Computed values

Formula; System; Theory; Remark; Result
C interstitial near the Al2O3/4H-SiC(0001) interface; interface 2, 4H-SiC(000-1) (C face) against a-Al2O3, site 0.6 Å into the Al2O3, nearest neighbours 1 C + 1 O for charge +2 and 1 Al + 1 C + 1 O for charge -4; HSE06 hybrid DFT; "one site in one model; a metastable level; includes a wider rearrangement of the stack; not converged with the cell's size; this method missed its lab check; includes rebonding"; "optical transition level for charge -3 → -4 above E_V of 4H-SiC 2.80 eV; lattice relaxation energy following the vertical -3 → -4 transition 1.31 eV; optical transition level for charge -4 → -3 above E_V of 4H-SiC 0.64 eV; lattice relaxation energy following the vertical -4 → -3 transition 0.85 eV; total mass-weighted displacement, -3/-4 5.0 amu^½ Å"
Si on C's site near the interface of nitrided SiO2 on the polar faces of 4H-SiC; 0.7 Å into the 4H-SiC from interface 1, the Si face, (0001), of 4H-SiC against nitrided SiO2, at a site bonded to 4 Si; HSE06 hybrid DFT; "one site in one model; includes a wider rearrangement of the stack; this method missed its lab check"; "optical transition level for charge +1 → 0 above E_V of 4H-SiC 2.13 eV; lattice relaxation energy following the vertical +1 → 0 transition 0.79 eV; optical transition level for charge 0 → +1 above E_V of 4H-SiC 0.53 eV; lattice relaxation energy following the vertical 0 → +1 transition 0.82 eV; total mass-weighted displacement, +1/0 2.7 amu^½ Å"